First-principles data

Q: What does r²SCAN give for a neutral Rh vacancy in La2RhGe in Amm2 (24-atom cell)?
A: The mean density of states in a window of roughly ±0.4 eV centred on EF is 0.706 states/eV per atom.